MnSe (space group P6₃mc, hexagonal), (101̄0) slab, film thickness 14.3 Å; SCAN+rVV10 (remark: not the ground state); CBM depth below vacuum 3.98 eV
Cs₂KRhCl₆ (space group Fm3̄m, cubic), (110) slab, film thickness 11.2 Å; DFT-PBEsol; CBM depth below vacuum 4.10 eV
SrTiO₃ (space group P2₁/m, monoclinic), (100) slab, film thickness 16.1 Å; DFT-PBEsol; CBM depth below vacuum 2.23 eV; vs expt.: SrTiO3 (Pm-3m): electron affinity 3.9 eV
CsHO (space group Pnma), (110) surface, 9.2 Å film; DFT-HSE06; CBM depth below vacuum 0.67 eV
BaAlSiF (space group P4/nmm), (101) surface, 11.5 Å film; SCAN+rVV10; CBM depth below vacuum 3.85 eV
Cu₂GeSe₂Te (space group Imm2, orthorhombic), (100) slab, film thickness 8.1 Å; SCAN+rVV10; CBM depth below vacuum 4.90 eV
CdZn₄SeTe₄ (space group Imm2, orthorhombic), (100) slab, film thickness 6.4 Å; DFT-HSE06; CBM depth below vacuum 3.30 eV
PbVAsO₆ (space group P312, trigonal), (112̄0) slab, film thickness 7.5 Å; DFT (LDA); CBM depth below vacuum 5.26 eV
TiSnPtS₆ (space group R3, rhombohedral), 2D sheet, 4L; HSE06+D3 (remark: doubtful: the cells may differ in a second way, such as a distortion that only some of them made, so their differences needn't come from the stated change); CBM depth below vacuum 5.29 eV
BiTe₂ (space group C2/m, monoclinic), 2D sheet, 2L; PBEsol+D3(BJ); CBM depth below vacuum 3.96 eV
MgHg2Zn2Te5 (space group R3m), (11-20) surface, 6.7 Å film; MS0; CBM depth below vacuum 3.81 eV
InBP₂ (space group P3m1, trigonal), (112̄0) slab, film thickness 3.6 Å; PBEsol+D3; CBM depth below vacuum 4.15 eV
Cs₂NbSeCl₅ (space group I4mm, tetragonal), (100) slab, film thickness 7.3 Å; HSE12; CBM depth below vacuum 3.85 eV
Pb₄O₂SBr₂ (space group C2/m, monoclinic), 2D sheet, 1-layer slab; r²SCAN+rVV10; CBM depth below vacuum 3.57 eV
Sn₂HfSiO₆ (space group R3, rhombohedral), 2D sheet, 2L; rVV10 (remark: doubtful); CBM depth below vacuum 2.63 eV
Mo₂SeTe₃ (space group C2/m, monoclinic), 2D sheet, 1-layer slab; rev-vdW-DF2 (remark: doubtful); CBM depth below vacuum 3.85 eV
Ca₃SnSe₄ (space group P4/mmm, tetragonal), (110) slab, film thickness 8.8 Å; HSE03; CBM depth below vacuum 2.93 eV
MoTlOI₄ (space group C2, monoclinic), 2D sheet, 2L; rVV10 (remark: not the ground state); CBM depth below vacuum 5.38 eV
MgPbBr₄ (space group P2/m, monoclinic), 2D sheet, 2L; HSE06+D3; CBM depth below vacuum 3.37 eV
Al₅AsSb₄ (space group Imm2, orthorhombic), (100) slab, film thickness 8.6 Å; HSE12s+SOC; CBM depth below vacuum 4.07 eV
NaScS2 (space group R-3m), (11-20) surface, 7.4 Å film; DFT-r2SCAN; CBM depth below vacuum 2.99 eV
Al2S3 (space group C2/m), (100) surface, 22.3 Å film; HSE12; CBM depth below vacuum 4.08 eV
Ca₂BiF (space group P4/nmm, tetragonal), (001) slab, film thickness 8.8 Å; optB88-vdW; CBM depth below vacuum 2.22 eV
K2TlBr3 (space group Immm), (001) surface, 13.9 Å film; LAK; CBM depth below vacuum 1.28 eV
Y2Ti2O5S2 (space group I4/mmm), (101) surface, 7.4 Å film; DFT-HSE06; CBM depth below vacuum 3.14 eV
In₂Al₂N₃P (space group P3m1, trigonal), (112̄0) slab, film thickness 5.1 Å; DFT-PBEsol; CBM depth below vacuum 4.39 eV
CuH (space group P6₃mc, hexagonal), (112̄0) slab, film thickness 5.7 Å; DFT-PBEsol; CBM depth below vacuum 3.54 eV
BeCdSe₂ (space group Pna2₁, orthorhombic), (010) slab, film thickness 11.9 Å; DFT-r2SCAN; CBM depth below vacuum 3.48 eV
Ag₂Ga₂SSe₃ (space group C2, monoclinic), (100) slab, film thickness 16.3 Å; DFT-HSE06; CBM depth below vacuum 4.68 eV
MgCdZn₄O₆ (space group C2/m, monoclinic), (100) slab, film thickness 13.0 Å; DFT-HSE06; CBM depth below vacuum 3.85 eV
α-UO3 (space group P-3m1), (10-10) surface, 16.3 Å film; PBEsol+U; CBM depth below vacuum 5.32 eV
RuSbAs (space group P2₁/c, monoclinic), (010) slab, film thickness 12.8 Å; HISS+SOC; CBM depth below vacuum 4.62 eV